{"compound": "bixbyite In₂O₃", "system": "indium-site vacancy neighboring indium-site molybdenum, charge +1, spin 1/2, on the In site with 6 O at a mean 2.18 Å and the In site with 6 O at a mean 2.19 Å, about C1 symmetry, nucleus: In with 6 O at 2.11 to 2.27 Å, 2.22 Å from the atom with the most spin", "method": "DD-PBE0 on HSE06 geometries", "remark": "this charge is never the stable one; the sign means little, as η is near 1", "e²Qq/h of ¹¹⁵In [MHz]": 186}